DFT results

freestanding rutile-type SnO2 (P42/mnm) nanosheet with (001) faces and a thickness of 10 cation layers, after adsorption of 1 HF per 23 Å² on each of the two surfaces / r2SCAN+rVV10 (remark: not checked against measurements; sensitive to the arrangement of H; the k-mesh can miss a band edge) / higher of the two faces' vacuum levels minus the valence band edge energy: 8.56 eV / ionization energy (IE) on the side with the lower vacuum energy: 8.50 eV / depth of the conduction band minimum below the higher of the two surface vacuum levels: 6.46 eV / χ (surface with lower E_vac): 6.40 eV / calculated electronic band gap (counting any surface states): 2.09 eV
freestanding rutile-type GeO2 (P42/mnm) nanosheet with (110) faces and a thickness of 6 cation layers, 2×1 cell, bare, 2 Y on Ge sites and 1 O vacancy per 36 Å² cell, dopants in the outermost cation layer / r2SCAN+rVV10 (remark: not checked against measurements; the k-mesh can miss a band edge) / vacuum level on the side nearer the dopants minus the valence band edge energy: 7.58 eV / IE (face away from the dopants): 8.18 eV / EEA at the dopant-side face: 5.40 eV / electron affinity (EA) at the face farther from the dopants: 5.99 eV / calculated electronic band gap (counting any surface states): 2.19 eV
a free-standing (001) film of 6 cation layers cut from monoclinic (P21/c) ZrO2, 2×1 cell, bare, doped with 1 Zn for Zr and 1 O vacancy per 54 Å² cell, dopants in the middle layers / r2SCAN+rVV10 (remark: not checked against measurements; the doped film is only metastable; the k-mesh can miss a band edge) / higher of the two faces' vacuum levels minus the valence band edge energy: 8.10 eV / ionization energy (IE) on the side with the lower vacuum energy: 7.88 eV / depth of the conduction band minimum below the higher of the two surface vacuum levels: 4.17 eV / χ (surface with lower E_vac): 3.94 eV / calculated electronic band gap (counting any surface states): 3.94 eV
free-standing (001) slab of polar orthorhombic (Pca21) ZrO2 with 6 cation layers, polar c axis, 1×2 supercell, 2 OH⁻ adsorbed on the positive surface and as many H⁺ on the negative, 1 Mg substituting for Zr and 1 O vacancy, all per 53 Å² cell, dopants in the central layers / one-shot HSE06 on r2SCAN+rVV10 orbitals and geometries (remark: not checked against measurements; the doped film is only metastable; sensitive to the arrangement of H; the k-mesh can miss a band edge) / ionization potential of the positively poled surface: 7.36 eV / ionization potential (IP) of the negative polar face: 7.83 eV / χ (P⁺ surface): 2.13 eV / electron affinity (negative polarization face): 2.61 eV / calculated electronic band gap (counting any surface states): 5.23 eV
freestanding (010)-oriented monoclinic Hf0.5Zr0.5O2 (P21/c) thin film with a thickness of 6 cation layers, Hf and Zr ordered on alternate planes, bare slab biaxially strained by +3% / one-shot HSE06 on r2SCAN+rVV10 orbitals and geometries (remark: not checked against measurements; the k-mesh can miss a band edge) / two-surface average ionization energy (IE): 8.70 eV / E_vac − E_CBM averaged over both faces: 3.58 eV
freestanding (001)-oriented monoclinic ZrO2 (P21/c) thin film with a thickness of 6 cation layers, 1 Ce_Zr in a bare 2×1 cell of 54 Å², dopants in the first cation layer / one-shot HSE06 on r2SCAN+rVV10 orbitals and geometries (remark: not checked against measurements; the k-mesh can miss a band edge) / vacuum level on the side nearer the dopants minus the valence band edge energy: 8.33 eV / IE (face away from the dopants): 8.86 eV / EEA at the dopant-side face: 3.52 eV / electron affinity (EA) at the face farther from the dopants: 4.05 eV / calculated electronic band gap (counting any surface states): 4.81 eV
t-ZrO2 (001) slab in vacuum (P42/nmc, 2 cation layers), indexed with a = 3.6 Å, b = 3.6 Å, c = 5.2 Å, coverage of 2 H2O per 26 Å² on each surface / one-shot HSE06 on r2SCAN+rVV10 orbitals and geometries (remark: this method missed its lab check; it may have no barrier to the lower form; sensitive to the arrangement of H; only metastable; the k-mesh can miss a band edge) / ionization energy (IE) from the bulk VBM to the higher of the two faces' vacuum levels: 6.85 eV / ionisation energy I from bulk Ev at the face with lower E_vac: 6.23 eV
free-standing α-Ga2O3 in the corundum structure (R-3c, (10-10) slab, thickness = 9 cation layers), indices defined for lattice constants 5.0, 5.0, 13.4 Å, nothing adsorbed / r2SCAN+rVV10 (remark: the same calculation in HSE06 missed its lab check; the k-mesh can miss a band edge) / ionization energy (IE) from the bulk VBM to the mean vacuum level of the two faces: 7.81 eV
freestanding (-111)-oriented monoclinic ZrO2 (P21/c) thin film with a thickness of 6 cation layers, unterminated, 1 La on Zr sites and 1 F on O sites per 44 Å² cell, dopants in the surface cation layer / one-shot HSE06 on r2SCAN+rVV10 orbitals and geometries (remark: not checked against measurements; the k-mesh can miss a band edge) / vacuum level on the side nearer the dopants minus the valence band edge energy: 6.82 eV / IE (face away from the dopants): 7.59 eV / EEA at the dopant-side face: 1.75 eV / electron affinity (EA) at the face farther from the dopants: 2.53 eV / calculated electronic band gap (counting any surface states): 5.07 eV
a free-standing (111) film of 5 cation layers cut from cubic (Fm-3m) HfO2, with 2 H2O taken up on each face per 44 Å² cell / one-shot HSE06 on r2SCAN+rVV10 orbitals and geometries (remark: not checked against measurements; the film left that phase as it relaxed, and what it became depends on the search; sensitive to the arrangement of H; the k-mesh can miss a band edge) / higher of the two faces' vacuum levels minus the valence band edge energy: 7.71 eV / ionization energy (IE) on the side with the lower vacuum energy: 6.78 eV / depth of the conduction band minimum below the higher of the two surface vacuum levels: 2.36 eV / χ (surface with lower E_vac): 1.43 eV / calculated electronic band gap (counting any surface states): 5.35 eV
a free-standing (100) film of 6 cation layers cut from polar orthorhombic (Pca21) Hf0.5Zr0.5O2, polar axis c, Hf and Zr in alternate planes, 1×2 cell, bare, doped with 1 Zn for Hf and 1 O vacancy per 51 Å² cell, dopants in the middle layers / one-shot HSE06 on r2SCAN+rVV10 orbitals and geometries (remark: not checked against measurements; the doped film is only metastable; the k-mesh can miss a band edge) / ionization energy of the face with the higher pre-doping vacuum level: 8.37 eV / ionization potential, face with the lower vacuum level before doping: 8.11 eV / EA on the side with the higher vacuum level before dopant incorporation: 3.32 eV / χ at the face whose vacuum level was lower before doping: 3.06 eV / calculated electronic band gap (counting any surface states): 5.05 eV
t-Hf0.5Zr0.5O2 (101) slab in vacuum (P42/nmc, 6 cation layers), indexed on a 3.6 × 3.6 × 5.2 Å cell, Hf and Zr in alternate planes, 1×2 cell, bare, doped with 1 Si for Hf per 90 Å² cell, dopants in the middle layers / one-shot HSE06 on r2SCAN+rVV10 orbitals and geometries (remark: not checked against measurements; the k-mesh can miss a band edge) / ionization energy of the face with the higher pre-doping vacuum level: 7.97 eV / ionization potential, face with the lower vacuum level before doping: 7.96 eV / EA on the side with the higher vacuum level before dopant incorporation: 2.29 eV / χ at the face whose vacuum level was lower before doping: 2.28 eV / calculated electronic band gap (counting any surface states): 5.68 eV
a free-standing (100) film of 6 cation layers cut from cubic (fluorite, Fm-3m) CeO2, in-plane lattice relaxed, with areas as cut, bare / r2SCAN+rVV10 (remark: not checked against measurements; the k-mesh can miss a band edge) / two-surface average ionization energy (IE): 7.46 eV / E_vac − E_CBM averaged over both faces: 5.57 eV / calculated electronic band gap (counting any surface states): 1.89 eV
freestanding (001)-oriented monoclinic ZrO2 (P21/c) thin film with a thickness of 6 cation layers, p(2×1), clean surfaces, 1 Ti on Zr sites per 54 Å², dopants one cation layer below the surface / r2SCAN+rVV10 (remark: not checked against measurements; the k-mesh can miss a band edge) / vacuum level on the side nearer the dopants minus the valence band edge energy: 8.10 eV / IE (face away from the dopants): 8.07 eV / EEA at the dopant-side face: 4.59 eV / electron affinity (EA) at the face farther from the dopants: 4.56 eV / calculated electronic band gap (counting any surface states): 3.51 eV
free-standing (100) slab of polar orthorhombic (Pca21) Hf0.5Zr0.5O2 with 6 cation layers, P along the c axis, layer-ordered Hf/Zr with one cation species per plane, (1×2) in-plane cell, bare surfaces, 1 Ca on Hf sites and 1 O vacancy per 51 Å², dopants at the film centre / one-shot HSE06 on r2SCAN+rVV10 orbitals and geometries (remark: not checked against measurements; the doped film is only metastable; the k-mesh can miss a band edge) / ionization energy of the face with the higher pre-doping vacuum level: 8.31 eV / ionization potential, face with the lower vacuum level before doping: 8.33 eV / EA on the side with the higher vacuum level before dopant incorporation: 3.00 eV / χ at the face whose vacuum level was lower before doping: 3.02 eV / calculated electronic band gap (counting any surface states): 5.31 eV
freestanding rutile-type GeO2 (P42/mnm) nanosheet with (100) faces and a thickness of 6 cation layers, 2×2 supercell, 5 H2O adsorbed on each surface per 51 Å² cell / one-shot HSE06 on r2SCAN+rVV10 orbitals and geometries (remark: not checked against measurements; some molecules are loosely bound and turn easily; sensitive to the arrangement of H; the k-mesh can miss a band edge) / two-surface average ionization energy (IE): 7.55 eV / E_vac − E_CBM averaged over both faces: 3.40 eV / calculated electronic band gap (counting any surface states): 4.15 eV
unsupported (10-10) nanosheet of 6 cation layers taken from the wurtzite polymorph of AlN (P6_3mc), 1 Lu_Al in a bare 3×2 cell of 92 Å², dopants in the first cation layer / one-shot HSE06 on r2SCAN+rVV10 orbitals and geometries (remark: not checked against measurements; the k-mesh can miss a band edge; 4f levels left out) / vacuum level on the side nearer the dopants minus the valence band edge energy: 5.56 eV / IE (face away from the dopants): 6.28 eV / EEA at the dopant-side face: 2.05 eV / electron affinity (EA) at the face farther from the dopants: 2.77 eV / calculated electronic band gap (counting any surface states): 3.51 eV
6-cation-layer unsupported (101) slab of anatase TiO2 (space group I41/amd), 2×1 cell, bare, 2 La on Ti sites and 1 O vacancy per 39 Å² cell, dopants in the outermost cation layer / one-shot HSE06 on r2SCAN+rVV10 orbitals and geometries (remark: not checked against measurements; the k-mesh can miss a band edge) / vacuum level on the side nearer the dopants minus the valence band edge energy: 7.03 eV / IE (face away from the dopants): 8.08 eV
freestanding (100)-oriented film of rocksalt ZnO (Fm-3m, 8 cation layers thick), 2×2 supercell, 2 H2O adsorbed on each surface per 36 Å² cell / r2SCAN+rVV10 (remark: the same calculation in HSE06 missed its lab check; sensitive to the arrangement of H; the k-mesh can miss a band edge) / ionization energy (IE) from the bulk VBM to the mean vacuum level of the two faces: 5.17 eV
freestanding (001)-oriented monoclinic ZrO2 (P21/c) thin film with a thickness of 6 cation layers, 2×1 cell, bare, 2 Y on Zr sites and 1 O vacancy per 54 Å² cell, dopants in the outermost cation layer / r2SCAN+rVV10 (remark: not checked against measurements; the k-mesh can miss a band edge) / vacuum level on the side nearer the dopants minus the valence band edge energy: 6.64 eV / IE (face away from the dopants): 7.83 eV / EEA at the dopant-side face: 2.65 eV / electron affinity (EA) at the face farther from the dopants: 3.84 eV / calculated electronic band gap (counting any surface states): 4.00 eV
freestanding (001)-oriented monoclinic HfO2 (P21/c) thin film with a thickness of 6 cation layers, 2×1 cell, bare faces, 1 lanthanum in place of hafnium and 1 fluorine in place of oxygen per 53 Å² cell, dopants in the middle layers / one-shot HSE06 on r2SCAN+rVV10 orbitals and geometries (remark: not checked against measurements; the k-mesh can miss a band edge) / higher of the two faces' vacuum levels minus the valence band edge energy: 8.18 eV / ionization energy (IE) on the side with the lower vacuum energy: 7.83 eV / depth of the conduction band minimum below the higher of the two surface vacuum levels: 3.04 eV / χ (surface with lower E_vac): 2.69 eV / calculated electronic band gap (counting any surface states): 5.14 eV
free-standing (010) slab of polar orthorhombic (Pca21) Hf0.5Zr0.5O2 with 6 cation layers, P along the c axis, layer-ordered Hf/Zr with one cation species per plane, (2×1) in-plane cell, bare surfaces, 2 Gd on Hf sites and 1 O vacancy per 53 Å², dopants at the film centre / r2SCAN+rVV10 (remark: not checked against measurements; the doped film is only metastable; the k-mesh can miss a band edge; 4f levels left out) / higher of the two faces' vacuum levels minus the valence band edge energy: 8.08 eV / ionization energy (IE) on the side with the lower vacuum energy: 7.97 eV / depth of the conduction band minimum below the higher of the two surface vacuum levels: 4.46 eV / χ (surface with lower E_vac): 4.36 eV / calculated electronic band gap (counting any surface states): 3.61 eV
a free-standing (0001) film of 4 cation layers cut from hexagonal (P-3m1) La2O3, indexed on a 3.9 × 3.9 × 6.1 Å cell, 2×2 cell, with 3 NH3 taken up on each face per 53 Å² cell / r2SCAN+rVV10 (remark: the same calculation in HSE06 missed its lab check; sensitive to the arrangement of H; the k-mesh can miss a band edge) / ionization energy (IE) from the bulk VBM to the mean vacuum level of the two faces: 3.88 eV
a free-standing (001) film of 6 cation layers cut from θ (C2/m) Al2O3, indexed on a 11.8 × 2.9 × 5.6 Å cell, bare / HSE06 on r2SCAN+rVV10 geometries (remark: not checked against measurements; the k-mesh can miss a band edge) / two-surface average ionization energy (IE): 9.49 eV / E_vac − E_CBM averaged over both faces: 4.48 eV / calculated electronic band gap (counting any surface states): 5.01 eV
free-standing (100) slab of polar orthorhombic (Pca21) ZrO2 with 6 cation layers, samarium substituted for zirconium in the second cation layer, 2 Sm and 1 oxygen vacancy per 51 Å² (1×2) cell, bare surfaces, polar axis along c / one-shot HSE06 on r2SCAN+rVV10 orbitals and geometries (remark: not checked against measurements; the k-mesh can miss a band edge; 4f levels left out) / vacuum level on the side nearer the dopants minus the valence band edge energy: 7.91 eV / IE (face away from the dopants): 8.34 eV / EEA at the dopant-side face: 2.91 eV / electron affinity (EA) at the face farther from the dopants: 3.35 eV / calculated electronic band gap (counting any surface states): 5.00 eV
freestanding (111)-oriented monoclinic ZrO2 (P21/c) thin film with a thickness of 6 cation layers, clean surfaces, 1 Sr substituting for Zr and 1 O vacancy per 49 Å² cell, dopants in the surface cation layer / r2SCAN+rVV10 (remark: not checked against measurements; the k-mesh can miss a band edge) / vacuum level on the side nearer the dopants minus the valence band edge energy: 6.43 eV / IE (face away from the dopants): 6.78 eV / EEA at the dopant-side face: 2.53 eV / electron affinity (EA) at the face farther from the dopants: 2.88 eV / calculated electronic band gap (counting any surface states): 3.90 eV
freestanding (100)-oriented film of TiO2 in the α-PbO2 structure (Pbcn, 6 cation layers thick), indexed with a = 4.5 Å, b = 5.5 Å, c = 4.9 Å, coverage of 1 HF per 27 Å² on each surface / r2SCAN+rVV10 (remark: the same calculation in HSE06 missed its lab check; sensitive to the arrangement of H; the k-mesh can miss a band edge) / ionization energy (IE) from the bulk VBM to the mean vacuum level of the two faces: 8.32 eV
t-Hf0.5Zr0.5O2 (101) slab in vacuum (P42/nmc, 6 cation layers), indexed with a 3.6 × 3.6 × 5.2 Å unit cell, Hf and Zr alternating plane by plane, unpassivated faces, 1 Ba at Hf sites plus 1 vacant O site per 45 Å² cell, dopants in the next-to-outermost cation layer / r2SCAN+rVV10 (remark: not checked against measurements; the doped film is only metastable; the k-mesh can miss a band edge) / vacuum level on the side nearer the dopants minus the valence band edge energy: 6.49 eV / IE (face away from the dopants): 7.16 eV / EEA at the dopant-side face: 2.13 eV / electron affinity (EA) at the face farther from the dopants: 2.80 eV / calculated electronic band gap (counting any surface states): 4.36 eV
free-standing α-Al2O3 in the corundum structure (R-3c, (0001) slab, thickness = 7 cation layers), (hkl) relative to a 4.8 Å × 4.8 Å × 13.0 Å cell, 2 × 2 in-plane supercell, adsorbate-free, 1 Ga on Al sites per 78 Å² cell, dopants in the slab's central layers / one-shot HSE06 on r2SCAN+rVV10 orbitals and geometries (remark: not checked against measurements; the k-mesh can miss a band edge) / higher of the two faces' vacuum levels minus the valence band edge energy: 7.50 eV / ionization energy (IE) on the side with the lower vacuum energy: 7.42 eV / depth of the conduction band minimum below the higher of the two surface vacuum levels: 1.26 eV / χ (surface with lower E_vac): 1.18 eV / calculated electronic band gap (counting any surface states): 6.24 eV
t-ZrO2 (101) slab in vacuum (P42/nmc, 6 cation layers), indexed on a 3.6 × 3.6 × 5.2 Å cell, with 2 H2O taken up on each face, doped with 1 Al for Zr and 1 interstitial H per 45 Å² cell, dopants in the middle layers / r2SCAN+rVV10 (remark: not checked against measurements; the doped film is only metastable; sensitive to the arrangement of H; the k-mesh can miss a band edge) / higher of the two faces' vacuum levels minus the valence band edge energy: 6.80 eV / ionization energy (IE) on the side with the lower vacuum energy: 6.69 eV / depth of the conduction band minimum below the higher of the two surface vacuum levels: 2.38 eV / χ (surface with lower E_vac): 2.26 eV / calculated electronic band gap (counting any surface states): 4.42 eV
a free-standing (101) film of 6 cation layers cut from anatase (I41/amd) TiO2, 2×1 cell, bare, doped with 2 Y for Ti and 1 O vacancy per 39 Å² cell, dopants in the middle layers / r2SCAN+rVV10 (remark: not checked against measurements; the k-mesh can miss a band edge) / higher of the two faces' vacuum levels minus the valence band edge energy: 7.69 eV / ionization energy (IE) on the side with the lower vacuum energy: 7.51 eV / depth of the conduction band minimum below the higher of the two surface vacuum levels: 4.87 eV / χ (surface with lower E_vac): 4.69 eV / calculated electronic band gap (counting any surface states): 2.82 eV
isolated slab of 6 cation layers cleaved from bulk Fm-3m fluorite CeO2 parallel to (111), 1×2 cell, bare, 2 Gd on Ce sites and 1 O vacancy per 102 Å² cell, dopants in the outermost cation layer / r2SCAN+rVV10 (remark: not checked against measurements; the k-mesh can miss a band edge; 4f levels left out) / vacuum level on the side nearer the dopants minus the valence band edge energy: 6.22 eV / IE (face away from the dopants): 6.53 eV / EEA at the dopant-side face: 4.18 eV / electron affinity (EA) at the face farther from the dopants: 4.49 eV / calculated electronic band gap (counting any surface states): 2.04 eV